{"compound": "Hf2Pt2Se7Te", "space_group": "Pm", "method": "r2SCAN+D3(BJ)", "average bond length from Pt to its 6 closest atoms [Å]": 2.570}
{"compound": "La2Pd4PtAu3Ag2", "space_group": "Pm", "method": "DFT-r2SCAN", "average bond length from Pt to its 6 closest atoms [Å]": 2.722, "average bond length from Au to its 6 closest atoms [Å]": 2.729}
{"compound": "RhPtCu2Te8", "space_group": "C2/m", "method": "DFT-r2SCAN", "average bond length from Pt to its 6 closest atoms [Å]": 2.707, "average bond length from Rh to its 6 closest atoms [Å]": 2.658}